Simulation summary

* (312̄) HfN₄Zr₄ surface [No. 12], slab: large: r2SCAN meta-GGA Ead of H using r²SCAN -0.77 eV
* (001) BiCaO₃ surface [No. 14]: r2SCAN+rVV10 (remark: may be polar) surface formation energy 1.02 J/m2
* B₂EuNRh₂ [No. 139]: r2SCAN meta-GGA magnetic moment 1.11 μB/atom
* PdIn36Te17Se18 [P3m1]: r2SCAN+rVV10 formation energy per atom -0.51 eV/atom
* (001) ordered Zr₀.₈Ti₀.₂N surface [No. 87]: r2SCAN meta-GGA Ead of F using r²SCAN -2.501 eV
* In2Se5 [C2]: r2SCAN+rVV10 formation energy per atom -0.44 eV/atom
* TiSn2O6 [P42/mnm], (110) surface: r2SCAN meta-GGA H₂ adsorption energy ΔE_ads in the molecular state from r2SCAN -0.17 eV
* BiGa₂Se₄ [No. 126]: r2SCAN+rVV10 magnetic moment 0.00 μB/atom
* As₃₂Be₁₅Si₁₆Ti [No. 82]: r2SCAN meta-GGA (remark: the magnetic order is undecided) magnetic moment 0.03 μB/atom
* Au₂KSn [No. 62]: r2SCAN meta-GGA magnetic moment 0.00 μB/atom
* (121) Mn₃N₄ surface [No. 62]: RPBE DFT-RPBE adsorption energy E_ads of O 0.23 eV, CO adsorption energy (RPBE) -0.87 eV, energy of adsorption of O minus that of CO using the Hammer–Hansen–Nørskov revised PBE (RPBE) functional 1.09 eV
* BaCaPb [Pnma]: r2SCAN meta-GGA magnetic moment 0.00 μB/atom
* F₇Sb₂ [No. 11]: HSE06 hybrid DFT computed VBM–CBM gap 5.35 eV
* Ga₄MgNa [No. 71]: r2SCAN meta-GGA bulk elastic modulus 49 GPa
* GeScSi [No. 63]: r2SCAN+rVV10 cell volume per atom 17.5 Å³/atom
* (100) GeK₂Se₃ surface [No. 2]: r2SCAN+rVV10 surface formation energy 0.24 J/m2
* O₁₂Sc₆Se [No. 148]: HSE06 hybrid DFT computed VBM–CBM gap 4.55 eV
* AuMg₄O₁₆Ti₅ [No. 1]: r2SCAN meta-GGA cell volume per atom 11.1 Å³/atom
* Bi2Sb2S3 [R-3m]: vdW-DF3-opt2 density ρ 6.57 g/cm^3, energy relative to the most stable decomposition products 22 meV per atom, DOS at EF 0.03 per eV per atom
* ThNbGe2 [Pnma], (011) surface: r2SCAN+rVV10 surface formation energy 1.66 J/m2
* CaMg3O4 [Cmmm]: a fit to the RPA's screening (on r2SCAN's bands) screening wave vector 1.45 Å⁻¹
* y-O₇Si₂Y₂, Ni interstitial: the study of a defect (r2SCAN, against HSE06's band edges) defect formation energy for a midgap Fermi level, minimized over the allowed atomic chemical potentials 2.20 eV, energy to form the interstitial from its elemental reservoir at a mid-gap Fermi level 2.20 eV
* AlVO4 [P-1], ion: Li, by: interstitial, directions: 1: a search for hops corrected in HSE06 (with a learned potential, which alone relaxed some or all structures) (remark: here with no correction for the supercell's size) lithium interstitial migration energy along the most favorable pathway (HSE06) 0.763 eV
* CaSe₂Ti [No. 166]: r2SCAN meta-GGA magnetic moment 0.00 μB/atom